Simulation summary

- Ca4As2O (I-42d): derived from HSE06 and from an estimate of the branch point (r2SCAN+rVV10) shifted branch point energy EBP measured from the valence band edge 0.979 eV
- chalcopyrite BeSiAs2: derived from HSE06 and from an estimate of the branch point (r2SCAN+rVV10) shifted branch point energy EBP measured from the valence band edge 0.38 eV
- CdGaON (Pca21): derived from HSE06 and from an estimate of the branch point (r2SCAN) shifted branch point energy EBP measured from the valence band edge 2.222 eV
- chalcopyrite ZnSiAs2 (I-42d): derived from HSE06 and from an estimate of the branch point (r2SCAN+rVV10) shifted branch point energy EBP measured from the valence band edge 0.334 eV
- Ca4N2S (Cmcm): derived from HSE06 and from an estimate of the branch point (r2SCAN+rVV10) shifted branch point energy EBP measured from the valence band edge 1.255 eV
- Cd4TeSe3 (Pmm2): derived from HSE06 and from an estimate of the branch point (r2SCAN+rVV10) shifted branch point energy EBP measured from the valence band edge 1.204 eV
- beta-NaFeO2-type zinc germanium nitride: derived from HSE06 and from an estimate of the branch point (r2SCAN) shifted branch point energy EBP measured from the valence band edge 2.394 eV
- BeCdSn2P4 (I-4): derived from HSE06 and from an estimate of the branch point (r2SCAN) shifted branch point energy EBP measured from the valence band edge 0.417 eV
- CaZn2P2 (P-3m1): derived from HSE06 and from an estimate of the branch point (r2SCAN) shifted branch point energy EBP measured from the valence band edge 0.376 eV
- Cd3Te2S (P3m1): derived from HSE06 and from an estimate of the branch point (r2SCAN) shifted branch point energy EBP measured from the valence band edge 0.938 eV